Formula  Symmetry  Functional  Bulk modulus [GPa]
RbHTe₂O₆F₂  P1, No. 1  r2SCAN+rVV10  22
Re₄W₃Zr₅Si₆  Amm2, No. 38  DFT-r2SCAN  226
PtGeS  P213  r2SCAN+rVV10  153
Ga₈Pd₃Tb₃  Cmcm, No. 63  DFT-r2SCAN  102